Within r2SCAN meta-GGA, Br substituting for Se (next to 1 Ag and 3 Pt) in Pt2AgSe4 (P2/m) (1 in 16) is found to have a substitution energy of 0.82 eV.
Li substituting for Zn in Sr3Cu2Zn2Sb4 (P-3m1) (1 in 6) was studied in r2SCAN+D3(BJ)-ATM (remark: doubtful), where its substitution energy equals -0.91 eV.
Within HSE06 hybrid DFT, an indium-for-germanium substitution (site 1 of 6) in Ge3Si (R3m, no. 160) (1 out of 24) (remark: doubtful: it includes the strain energy of another functional's geometry) is found to have a substitution energy of 1.06 eV.
Within vdW-DF-cx, a tantalum-for-hafnium substitution in Hf2V3Fe (R-3m, no. 166) (1 out of 8) (remark: doubtful: it includes the strain energy of another functional's geometry) is found to have a substitution energy of -0.14 eV.
Within HSE06 hybrid DFT, a bromine-for-sulfur substitution in MgCd2HgS4 (I-42m, no. 121) (1 out of 16) is found to have a substitution energy of 0.94 eV.
A germanium-for-scandium substitution in rock-salt scandium monoselenide (Fm-3m, no. 225) (1 out of 16) was studied in MACE-MPA-0 (machine-learned potential), where its substitution energy equals 3.27 eV.
Within r2SCAN+rVV10+SOC, a mercury-for-gold substitution in Mg2PdAu4Zn (P4/mmm, no. 123) (1 out of 16) (remark: doubtful: it includes the strain energy of another functional's geometry) is found to have a substitution energy of 0.42 eV.
Within HSE06 hybrid DFT, Bi substituting for Sb in CaPtSb (Pnma) (1 in 8) is found to have a substitution energy of 0.63 eV.
Sn substituting for Al (8-fold site) in LaPt4Al3 (R-3m) (1 in 21) was studied in optB88-vdW (remark: doubtful: it includes the strain energy of another functional's geometry), where its substitution energy equals 3.07 eV.
An antimony-for-tin substitution in Cs2SnHgBr6 (Fm-3m, no. 225) (1 out of 4) was studied in DFT (PBEsol) (remark: doubtful: the k-mesh, or the interpolation on it, may be too coarse), where its substitution energy equals 0.51 eV.
Within r2SCAN meta-GGA, a rhodium-for-indium substitution in InSiTe3 (P-31m, no. 162) (1 out of 6) (remark: doubtful: it includes the strain energy of another functional's geometry) is found to have a substitution energy of 0.04 eV.
Sn substituting for Sb (4-fold site) in BaPdAgSb2 (Cmme) (1 in 12) was studied in HSE06 hybrid DFT, where its substitution energy equals 0.15 eV.
A manganese-for-mercury substitution in cinnabar-type mercury oxide (1 out of 12) was studied in r2SCAN meta-GGA (remark: doubtful: it includes the strain energy of another functional's geometry), where its substitution energy equals -2.47 eV.
Within DFT-LDA, a nitrogen-for-oxygen substitution in BaAuO2 (P6_3/mmc, no. 194) (1 out of 16) (remark: doubtful: it includes the strain energy of another functional's geometry) is found to have a substitution energy of 3.84 eV.
Within OFR2, a gallium-for-aluminum substitution in Ti2AlN (P6_3/mmc, no. 194) (1 out of 8) (remark: doubtful: it includes the strain energy of another functional's geometry) is found to have a substitution energy of -0.09 eV.
Within TM, an antimony-for-sulfur substitution (site 2 of 3) in indium sulphide (P1, no. 1) (1 out of 21) (remark: doubtful: it includes the strain energy of another functional's geometry) is found to have a substitution energy of 2.46 eV.
A tin-for-aluminum substitution (site 3 of 3) in Ca2MgAu3Al4 (C222, no. 21) (1 out of 12) was studied in optB88-vdW (remark: doubtful: it includes the strain energy of another functional's geometry), where its substitution energy equals -0.08 eV.
Within r2SCAN meta-GGA, a niobium-for-titanium substitution (next to 6 Ge) in Ti3SiGe2 (P6_3/mmc, no. 194) (1 out of 18) is found to have a substitution energy of 0.59 eV.
A mercury-for-cadmium substitution in Cu2CdSnTe4 (I-42m, no. 121) (1 out of 4) was studied in optB88-vdW (remark: doubtful: it includes the strain energy of another functional's geometry), where its substitution energy equals 0.63 eV.
A cobalt-for-palladium substitution in LaPdAl11 (C2/m, no. 12) (1 out of 4) was studied in PET-OMat-S (machine-learned potential), where its substitution energy equals 0.56 eV.
Within DFT (PBEsol), a chlorine-for-nitrogen substitution in Hf3ZrCN3 (Pm-3m, no. 221) (1 out of 12) is found to have a substitution energy of 4.35 eV.
A tellurium-for-selenium substitution (3-fold site) in Chevrel-phase SrMo6Se8 (1 out of 16) was studied in HSE06 hybrid DFT, where its substitution energy equals 1.03 eV.
A phosphorus-for-tellurium substitution (site 1 of 3) in Cd2Hg2STe3 (Pmm2, no. 25) (1 out of 12) was studied in HSE06 hybrid DFT (remark: doubtful: it includes the strain energy of another functional's geometry), where its substitution energy equals 1.69 eV.
Within DFT (PBEsol), a copper-for-silver substitution in HfCo4Ag (F-43m, no. 216) (1 out of 4) is found to have a substitution energy of -0.15 eV.
Within PET-OMat-S (machine-learned potential), a barium-for-cesium substitution in Cs2PdF4 (P4/mmm, no. 123) (1 out of 8) is found to have a substitution energy of -2.35 eV.
A phosphorus-for-nitrogen substitution (site 4 of 5) in RbCN5O2 (P1, no. 1) (1 out of 20) was studied in DFT (PBEsol) (remark: doubtful: it relaxed to a cell whose proportions differ from the given one's by over 8%), where its substitution energy equals -4.06 eV.
Cd substituting for Ag in AgC2N2H4S (P-1) (1 in 6) was studied in DFT (PBEsol), where its substitution energy equals 0.72 eV.
A zinc-for-aluminum substitution in Hf3RhCu2Al3 (P31m, no. 157) (1 out of 9) was studied in HSE06 hybrid DFT, where its substitution energy equals 0.94 eV.
An antimony-for-tin substitution in Zr5Sn3Si (P6_3/mcm, no. 193) (1 out of 12) was studied in DFT (PBEsol), where its substitution energy equals -0.47 eV.
Within r2SCAN+D3(BJ)-ATM, a rhenium-for-niobium substitution in Nb3Te (Pm-3n, no. 223) (1 out of 24) is found to have a substitution energy of 1.37 eV.
Within HSE06 hybrid DFT, a selenium-for-phosphorus substitution in BaPdCu5P2 (P4/mmm, no. 123) (1 out of 8) is found to have a substitution energy of -0.38 eV.
Au substituting for Cu in CuAsO4 (I-4) (1 in 4) was studied in r2SCAN+D3(BJ)-ATM, where its substitution energy equals 0.86 eV.